First-principles data

[MACE-MPA-0+D3(BJ) (machine-learned potential)] CsLiTaNbO6 (space group R3m): lowest optical phonon at the zone centre (negative if imaginary) = 72.39 cm⁻¹
[PET-OMat-S (machine-learned potential)] purple plague (AuAl2) (space group Fm-3m): lowest optical phonon at the zone centre (negative if imaginary) = 203.3 cm⁻¹